HSE06 ΔSCF on r²SCAN+rVV10 geometries gives a surface Al atom (bonded to 4 O; 2.9 Å below the adsorbate-free surface's top heavy atom) beside reacted CF2 (turned into CH2F2O (with H2O from the slab, with no bond to the surface)) on amorphous Al2O3 with 7.2 OH per nm² (coverage 0.90 per nm²) (remark: its lab check passed, but had no case like this; one small patch, and a learned potential made the glass; the surface is metastable, as it has a lower form; its calibration, in a metal, may not carry over; other products may be lower) a binding energy Eb of the aluminum 2p3/2 level with respect to the vacuum level of the surface without adsorbates (calibrated to one measured line) of 79.51 eV.